A substitutional vanadium impurity (12-fold site) in beta-wolfram (1/32 substitution) was studied in PBEsol+DMFT, where its maximum long-time d-shell magnetic moment in the paramagnetic phase equals 0.088 μB and its largest unscreened (instantaneous) d-shell local moment equals 1.805 μB.
RhCo2NiAl4 (R-3m) was studied in PBEsol+DMFT, where its maximum long-time d-shell magnetic moment in the paramagnetic phase equals 0.335 μB, its largest unscreened (instantaneous) d-shell local moment equals 1.351 μB and its quasiparticle mass enhancement equals 1.505.